First-principles data

PtSnO in P3m1 | rVV10 | formation energy from the elements -0.6 eV atom⁻¹
ZrReSn2S8 in C2/m | PET-MAD-S 1.6 (machine-learned potential) (remark: without LO-TO splitting) | maximum zone-center phonon frequency (no LO-TO splitting) 386 1/cm
intermetallic HfIn2Al in I-4m2, #119 | DFT-PBEsol | wavenumber of the lowest-lying optical phonon at the Brillouin zone centre (negative if imaginary) 71.89 1/cm
intermetallic MgSc3Ru2 in P4/mmm, #123 | AM05 | formation energy from the elements -0.4 eV atom⁻¹